Simulation summary

* low-cristobalite SiO2(101) (single-silanol coverage: 4.9 nm⁻²), band of the O-H stretch of hydrogen-bonded OH bonded to Si (the lower in wavenumber of 2 such; one mode per cell) at the reacting site after the step Mg-O-H* + Hf(NMe2)4 → Mg-O-Hf(NMe2)3* + HNMe2 (earlier: MgCp2 binds at O-H and loses Cp as CpH, then H2O replaces the grafted group's Cp with OH, releasing CpH), 1.6 nm² surface cell: r2SCAN+rVV10 (remark: the product may have lower forms) average bond length for the stretching mode 1.014 Å, Cartesian harmonic force constant k coupling the two atoms along their bond 28.1 eV/Å², hydrogen-bonding distance r(H···O) 1.54 Å
* OH-modified Si(111) with one Si–OH bond at every surface Si atom, band of the Si-O stretch of O bonded to Hf and Si (mixed with the bend of OH bonded to Si; one mode per cell) at the reacting site after the step O-H* + HfCl4 → O-HfCl3* + HCl, 1.2 nm² surface cell: GGA-PBEsol (remark: an idealized termination; the product may have lower forms) average bond length for the stretching mode 1.658 Å
* (0001) surface of β-Si3N4 bearing 6.0 NH2 and 6.0 NH per square nanometer, band of the N-H stretch of hydrogen-bonded NH2 bonded to Hf and Si (the higher in wavenumber of 2 such; one mode per cell) at the reacting site after the step N-HfCl(NH2)2* + NH3 → N-Hf(NH2)3* + HCl (earlier: HfCl4 binds at N-H and loses Cl as HCl, then NH3 replaces the grafted group's Cl with NH2, releasing HCl (twice)), 1.5 nm² surface cell: rev-vdW-DF2 (remark: the product may have lower forms) average bond length for the stretching mode 1.033 Å
* hydroxylated monoclinic HfO2(001), with 7.6 bridging OH per nm², band of the antisymmetric Hf-O stretch of O bonded to three Hf (mixed with the skeletal bend at Hf bonded to six O; skeletal bend at Hf bonded to seven O; the higher in wavenumber of 2 such; one mode per cell) at the reacting site before the step O-H* + O-HfCl3* → (O)2HfCl2* + HCl (earlier: HfCl4 binds at O-H and loses Cl as HCl; one surface proton had also moved), 1.1 nm² cell: r2SCAN+rVV10 average bond length for the stretching mode 2.096 Å, Cartesian harmonic force constant k coupling the two atoms along their bond 5.5 eV/Å², assigned motion's contribution to the vibrational band 27 %